Calculated properties

| Compound | Case | Functional | Remark | Distance from the projectile to the nearest atom at 41.4 fs [angstrom] | Distance from the projectile to the nearest atom at 44.1 fs [angstrom] | Distance from the projectile to the nearest atom at 96 fs [angstrom] | Distance from the projectile to the nearest atom at 159.1 fs [angstrom] | Distance from the projectile to the nearest atom at 202.6 fs [angstrom] | Distance from the projectile to the nearest atom at 262.6 fs [angstrom] |
|---|---|---|---|---|---|---|---|---|---|
| Cl-exchanged β-Si3N4(0001) (6.0 NH2 and 6.0 NH per nm², 4.0 NH2→Cl exchanges per nm²) | one impact of a neutral 25 eV Ar atom, incident along the normal, on a line that passes 1.45 Å from Cl 0.3 Å above the top and 1.65 Å from H 0.8 Å below the top, slab at 0 K, depths below the host's highest atom, negative above it | r2SCAN molecular dynamics | one trajectory, not a mean | 1.84 | 1.87 | 2.30 | 2.13 | 2.49 | 3.24 |